Calculated properties

| Formula | Space group | System | Method | Remark | Result |
|---|---|---|---|---|---|
| methyl-terminated OSG (SiCOH) with Me/Si = 1.0 (Si22C22O33H66 cell) | - | one Cl2 molecule, lowest-energy interstitial site of one cell, centre 1.9 Å from the nearest pristine host atom, shortest contact with the host Cl···H 2.66 Å | rev-vdW-DF2 on r2SCAN+rVV10 geometries | not checked against measurements; the glass is a bond-switching model; for the intact gas, which may also react with the glass | solution energy E_sol (gas-phase reference, negative = bound) -0.29 eV |
| amorphous-phase Ta2O5 | - | reaction Ta-O + H2S → Ta-SH + H-O of one molecule with one Ta-O bond, minimum from a search over such bonds | PBE0-D3(BJ) on r2SCAN+rVV10 geometries | the same calculation in r2SCAN+rVV10 missed its lab check on reaction energies; a learned potential made the glass; the search is unsure in glasses with a metal; the attacked bond doesn't fully break | ΔE_rxn (vs. free molecule + empty glass, negative = favourable) -0.19 eV |
| zircon (ZrSiO4) | - | fluorine-vacancy pair (FO–VO), charge 0, spin 1/2, about Cs symmetry, nucleus: Si with 2 O at 1.68 Å, with the most spin | r2SCAN on HSE06 geometries | this charge is never the stable one | local spin population from Voronoi analysis 0.342 electrons |
| amorphous indium zinc oxide with an atomic In:Zn ratio of 2:1 | - | O atom (neighbours In at 2.03 Å (which has 5 O), In at 2.15 Å (6 O), In at 2.18 Å (6 O)), quenched, defect-free, sample ID 5, 1 eV broadening applied, energy calibrant: measured ZnO peak | LAK with a full core hole on r2SCAN geometries | such values missed their lab check; a learned potential made the glass | oxygen K-edge XAS onset (0.25 Mb cross-section threshold) 530.99 eV; O K-edge XAS centroid (528–548 eV) 538.50 eV; O K-edge XANES peak energy (peak 1 of 4) 533.2 eV; position of the 2nd of 4 oxygen K-edge absorption peaks 537.4 eV; energy position of peak 3 of 4 in the O K-edge absorption spectrum 540.0 eV; O K-edge XAS peak position (4th of 4 peaks) 546.5 eV |
| wurtzite ZnO | - | substitutional chromium on the zinc site (CrZn), charge-state-specific ground-state geometry | hybrid DFT (HSE06) | not checked against measurements | formation energy change ΔE_form at the VBM for defect charge +2 and a -1.5% hydrostatic change in cell volume 76 meV; formation energy change ΔE_form at the VBM for defect charge +2 and a +1.5% hydrostatic change in cell volume -77 meV; formation energy at -2% (001) biaxial strain relative to the unstrained crystal, charge state +2, Fermi level at the valence band maximum 166 meV; formation energy at +2% (001) biaxial strain relative to the unstrained crystal, charge state +2, Fermi level at the valence band maximum -193 meV; formation energy at -1% strain under [100] uniaxial stress relative to the unstrained crystal, charge state +2, energetically most favourable orientation, Fermi level at the valence band maximum 59 meV; formation energy at +1% strain under [100] uniaxial stress relative to the unstrained crystal, charge state +2, energetically most favourable orientation, Fermi level at the valence band maximum 7 meV |
| single-layer CuInP2Se6 with the CuInP2S6 structure | - | at +4% biaxial strain, in a form with the mobile ion in the middle plane, moved towards the other metal, on the polar form's lattice | DFT (r2SCAN) | not checked against measurements | total-energy difference E_tot − E_tot(polar) 147.25 meV per 10-atom cell |
| SiC | No. 186 | Ta substituting for Si at the 90° Si-core basal Shockley partial, 4H polytype, Burgers vector 1/3⟨1-100⟩, line along ⟨11-20⟩, glide plane (0001), core structure: glide set, with the double-period reconstruction, one defect per 12.3 Å of line | HSE06 on r2SCAN geometries | the same calculation in r2SCAN missed its lab check in Si | defect–dislocation interaction energy, attraction counted as positive, Fermi energy 0.6 eV above the valence band edge 0.95 eV; defect–dislocation interaction energy, attraction counted as positive, Fermi energy 2.91 eV above the valence band edge 1.51 eV |
| bare, unpassivated (100) TiN | - | Cl atom (bonded to Si, and to Ti of the surface; Cl-Si 2.17 Å, Cl-surface Ti 2.71 Å) of intact adsorbed SiMeCl3, surface concentration Γ = 0.86 nm⁻² | r2SCAN on r2SCAN+rVV10 geometries | at best metastable, as a reacted form is lower | net Bader charge of the chlorine atom in the ground state -0.75 e; atoms-in-molecules (AIM) charge on Cl with the core vacancy present and its charge counted -0.11 e; Bader electrons gained by the adsorbate upon core-hole creation (overestimates the charge transfer) 0.62 |
| elementary step C2H2* → CHC* + H* at the Co/Si-terminated (110) surface of CoSi2 | - | - | RPBE//rev-vdW-DF2 | not checked against measurements | energy of reaction with all species adsorbed separately 1.07 eV |
| amorphous Al2O3 with 7.2 OH groups/nm² | - | Hf atom (bonded to 4 O, and to 3 O of the surface) of intact adsorbed Hf(OEt)4, surface concentration Γ = 0.45 nm⁻² | PBEsol ΔSCF on r2SCAN+rVV10 geometries | its lab check passed, but had no case like this; one small patch, and a learned potential made the glass; the surface is metastable, as it has a lower form; its calibration, in a metal, may not carry over; a bond of the surface opens; less sure for a transition metal in a compound | Hf 4f7/2 binding energy (referenced to the vacuum level of the adsorbate-free surface, calibrated to one measured line) 20.60 eV |
| α-quartz SiO2(0001) with 9.7 nm⁻² of geminal silanols and 0.7 nm⁻² of added HF | - | recoil ejection of H2O from the surface, non-covalently held H2O, kicked as one body along the outward surface normal, O depth 0.68 Å from the topmost atom, 1.44 nm² cell, 0 K | r2SCAN molecular dynamics | not checked against measurements; may be off, as the trajectory didn't conserve energy well; the threshold for a recoil of one of its atoms alone could be quite different | minimum recoil kinetic energy needed to escape the surface 0.785 eV; threshold recoil energy as a multiple of the removal energy without relaxation 1.01 |
| AlN(0001) with 75% F coverage relative to the top-layer Al sites | - | surface Al atom (bonded to 3 N; 1.9 Å below the adsorbate-free surface's top heavy atom) beside intact adsorbed InMe3, surface concentration Γ = 1.00 nm⁻² | PBEsol ΔSCF on r2SCAN+rVV10 geometries | its lab check passed, but had no case like this; the slab has an unscreened polarization field; partly dissociated, with a bond stretched by over 18%; the slab's own field lowers the top's lines by roughly 0.55 eV against the substrate's; its calibration, in a metal, may not carry over; at best metastable, as a reacted form is lower; a bond of the surface opens | Al 2p3/2 binding energy (referenced to the vacuum level of the adsorbate-free surface, calibrated to one measured line) 80.43 eV |